Computed values

| Formula | Case | Functional | Remark | Excess energy per surface area (mean of both faces, relative to the crystal and free NH3 and H2O at 0 K) [J/m²] | Energy relative to the bulk monoclinic (P21/c) phase and free NH3 and H2O at 0 K [meV per cation] |
|---|---|---|---|---|---|
| free-standing HfO2 slab (parent phase: polar orthorhombic Pca21, orientation: (011), cation layers: 8) | polar axis c, with 3 × (O replaced by NH) on each face per 37 Å² cell | PBEsol on r2SCAN+rVV10 geometries | not checked against measurements; includes the effect of the field from its faces' net charge | 2.879 | 894.2 |